First-principles data

Ag3VO4 (C2/c), electrons by HSE06 with spin–orbit coupling => thermoelectric power at 300 K and a carrier density of 1e+18 cm⁻³ -590 μV/K, thermoelectric power at 300 K and a carrier density of 1e+19 cm⁻³ -392 μV/K, thermoelectric power at 300 K and a carrier density of 1e+20 cm⁻³ -197 μV/K, thermoelectric power at 300 K and a carrier density of 1e+21 cm⁻³ -45 μV/K
Cu2Ga2Te3S (C2, monoclinic), holes by r2SCAN with spin–orbit coupling (remark: The undoped crystal's own electrons and holes change the coefficient by 10 μV/K or more up to 10¹⁸ per cm³ at 900 K, and the second set's often at heavier doping and lower temperature too. Those values hang on the gap, and on giving electrons and holes the same relaxation time. r2SCAN usually makes a gap too narrow. HSE06 gives these bands a gap of 1.36 eV) => thermoelectric power at 300 K and a carrier density of 1e+18 cm⁻³ 428 μV/K, thermoelectric power at 300 K and a carrier density of 1e+19 cm⁻³ 246 μV/K, thermoelectric power at 300 K and a carrier density of 1e+20 cm⁻³ 111 μV/K, thermoelectric power at 300 K and a carrier density of 1e+21 cm⁻³ 45 μV/K
RuSbP (Pmn21, orthorhombic), holes by HSE06 with spin–orbit coupling => thermoelectric power at 300 K and a carrier density of 1e+18 cm⁻³ 502 μV/K, thermoelectric power at 300 K and a carrier density of 1e+19 cm⁻³ 307 μV/K, thermoelectric power at 300 K and a carrier density of 1e+20 cm⁻³ 134 μV/K, thermoelectric power at 300 K and a carrier density of 1e+21 cm⁻³ 62 μV/K
BiInWO6 (P-31c, trigonal), holes by HSE06 with spin–orbit coupling => thermoelectric power at 300 K and a carrier density of 1e+18 cm⁻³ 406 μV/K, thermoelectric power at 300 K and a carrier density of 1e+19 cm⁻³ 215 μV/K, thermoelectric power at 300 K and a carrier density of 1e+20 cm⁻³ 67 μV/K, thermoelectric power at 300 K and a carrier density of 1e+21 cm⁻³ 35 μV/K
WH (P63/mmc, hexagonal), holes by r2SCAN with spin–orbit coupling (remark: The undoped crystal's own electrons and holes change the coefficient by 10 μV/K or more up to 10²¹ per cm³ at 300 K, up to 10²¹ at 600 K and up to 10²¹ at 900 K, and the second set's often at heavier doping and lower temperature too. Those values hang on the overlap, and on giving electrons and holes the same relaxation time. r2SCAN can close a real gap) => thermoelectric power at 300 K and a carrier density of 1e+18 cm⁻³ 0 μV/K, thermoelectric power at 300 K and a carrier density of 1e+19 cm⁻³ 0 μV/K, thermoelectric power at 300 K and a carrier density of 1e+20 cm⁻³ 1 μV/K, thermoelectric power at 300 K and a carrier density of 1e+21 cm⁻³ 3 μV/K
YHfF7 (P21, monoclinic), holes by r2SCAN with spin–orbit coupling (remark: The holes are so heavy that they may hop rather than move in bands, which the calculation assumes) => thermoelectric power at 300 K and a carrier density of 1e+18 cm⁻³ 762 μV/K, thermoelectric power at 300 K and a carrier density of 1e+19 cm⁻³ 563 μV/K, thermoelectric power at 300 K and a carrier density of 1e+20 cm⁻³ 364 μV/K, thermoelectric power at 300 K and a carrier density of 1e+21 cm⁻³ 160 μV/K
Na2Ti3O7-type Li2Ti3O7, electrons by r2SCAN with spin–orbit coupling => thermoelectric power at 300 K and a carrier density of 1e+18 cm⁻³ -665 μV/K, thermoelectric power at 300 K and a carrier density of 1e+19 cm⁻³ -467 μV/K, thermoelectric power at 300 K and a carrier density of 1e+20 cm⁻³ -269 μV/K, thermoelectric power at 300 K and a carrier density of 1e+21 cm⁻³ -90 μV/K
AgPdO2 (P2/m, monoclinic), electrons by r2SCAN with spin–orbit coupling (remark: The undoped crystal's own electrons and holes change the coefficient by 10 μV/K or more up to 10¹⁸ per cm³ at 300 K, up to 10²⁰ at 600 K and up to 10²⁰ at 900 K, and the second set's often at heavier doping and lower temperature too. Those values hang on the gap, and on giving electrons and holes the same relaxation time. r2SCAN usually makes a gap too narrow. HSE06 gives these bands a gap of 1.23 eV) => thermoelectric power at 300 K and a carrier density of 1e+18 cm⁻³ -425 μV/K, thermoelectric power at 300 K and a carrier density of 1e+19 cm⁻³ -361 μV/K, thermoelectric power at 300 K and a carrier density of 1e+20 cm⁻³ -172 μV/K, thermoelectric power at 300 K and a carrier density of 1e+21 cm⁻³ -42 μV/K